- K4Ni(N3)6·2H2O (space group P-1): DFT-r2SCAN shortest O–H bond length 0.97 Å, N–N nearest-neighbor distance 1.16 Å, shortest Ni–N bond length 2.09 Å, shortest K–N bond length 2.71 Å, shortest K–O bond length 2.77 Å
- KNa11 (space group P6/mmm): DFT-r2SCAN Na–Na nearest-neighbor distance 3.54 Å, K–K nearest-neighbor distance 3.75 Å
- Ba5Ag3 (space group P4/ncc): DFT-r2SCAN Ag–Ag nearest-neighbor distance 2.92 Å, shortest Ba–Ag bond length 3.44 Å
- monoclinic CuAu6Ga2 (space group No. 12): DFT-r2SCAN shortest Au–Ga bond length 2.60 Å, shortest Cu–Au bond length 2.72 Å
- Pb2IrO6 (space group Pnnm): DFT-r2SCAN shortest Ir–O bond length 1.95 Å, shortest Pb–O bond length 2.20 Å
- rhombohedral YCr6S8 (space group No. 148): DFT-r2SCAN shortest Cr–S bond length 2.35 Å, shortest Y–S bond length 2.73 Å
- ZrPdAu (space group I4mm): DFT-r2SCAN shortest Pd–Au bond length 2.85 Å, shortest Zr–Pd bond length 2.85 Å
- CdPa2O6 (space group Immm): DFT-r2SCAN shortest Pa–O bond length 2.23 Å, shortest Cd–O bond length 2.40 Å
- monoclinic Sr2Rh2As2N (space group No. 12): DFT-r2SCAN shortest Rh–N bond length 1.97 Å, shortest Rh–As bond length 2.44 Å, shortest Sr–N bond length 2.69 Å
- triclinic C13H14N6O6 (space group No. 2): r²SCAN+rVV10 shortest H–O bond length 0.99 Å, shortest H–N bond length 1.03 Å, shortest C–H bond length 1.08 Å, shortest C–O bond length 1.22 Å, N–N nearest-neighbor distance 1.32 Å, shortest C–N bond length 1.34 Å
- BaPd2F8 (space group C2/m): DFT-r2SCAN shortest Pd–F bond length 1.92 Å, shortest Ba–F bond length 2.61 Å
- monoclinic Pd8Cu2In (space group No. 12): DFT-r2SCAN shortest Pd–Cu bond length 2.63 Å, Pd–Pd nearest-neighbor distance 2.68 Å, shortest Pd–In bond length 2.75 Å
- orthorhombic CsPrMo2O8 (space group No. 49): DFT-r2SCAN shortest Mo–O bond length 1.72 Å, shortest Pr–O bond length 2.42 Å, shortest Cs–O bond length 3.14 Å
- tetragonal Sr4GaBi4 (space group No. 137): r²SCAN+rVV10 shortest Ga–Bi bond length 2.77 Å, shortest Sr–Ga bond length 3.26 Å
- BiInCl6 (space group C2): r²SCAN+rVV10 shortest In–Cl bond length 2.53 Å, shortest Bi–Cl bond length 2.72 Å
- monoclinic La2Ir2Ga3 (space group No. 12): DFT-r2SCAN shortest Ir–Ga bond length 2.57 Å, shortest La–Ir bond length 3.07 Å